Calculated properties

Q: What does transition-state theory on r²SCAN+rVV10 (no better than guessing on published processes) give for the initial uptake of bis(ethylcyclopentadienyl)ruthenium after the inhibitor trimethoxy(propyl)silane (100 Pa; a full layer wherever it stays) on bare ruthenium (0001) substrate compared with AlN(0001) whose uppermost Al sites are 75% NH2-capped and 25% NH3-capped (precursor at 10 Pa) (remark: this method missed its lab check on sticking probabilities; first steps on ideal surfaces, not a film's selectivity; this approach missed its lab check on selectivity; uptake on AlN may be too low; uptake on Ru(0001) is rough)?
A: The log10(R_Ru(0001)/R_AlN) for uptake at 150 °C is 21.9, the log10(R_Ru(0001)/R_AlN) for uptake at 250 °C is 17.5 and the log10(R_Ru(0001)/R_AlN) for uptake at 350 °C is 14.5.